{"compound": "dissociation of adsorbed CO into adsorbed C and O atoms on Mo(110) with 7.1 preadsorbed CO per nm²", "system": "1.12 nm² of surface per periodic cell", "method": "harmonic transition-state theory on RPBE//rev-vdW-DF2", "remark": "the barrier may be too high, as the path starts above the reactants' lowest state", "log10 k_fwd (s⁻¹) at 200 °C": -2.6, "log10 k_fwd (s⁻¹) at 300 °C": -0.1, "log10 k_fwd (s⁻¹) at 400 °C": 1.7}